Simulation summary

## FeRu (P4/mmm, No. 123)
r2SCAN results
near-Fermi-level density of states (DOS, window half-width ≈ 0.4 eV): 1.307 states/eV per atom

## TiMoSe$_4$ (P$\bar{6}$m2, No. 187)
PBE+D3(BJ) results
remark: doubtful: the average over energy may be far from the value at the Fermi level itself, and can even change the other way
near-Fermi-level density of states (DOS, window half-width ≈ 0.4 eV): 0.298 states/eV per atom

## ScGeSbTe4 (R3m)
LDA results
near-Fermi-level density of states (DOS, window half-width ≈ 0.4 eV): 0.124 states/eV per atom

## Sb$_4$As$_3$Br$_3$ (P$\bar{1}$, No. 2), bromine-site tellurium (next to 6 Sb), site fraction 1/9
PBE+D3(BJ) results
near-Fermi-level density of states (DOS, window half-width ≈ 0.4 eV): 0.251 states/eV per atom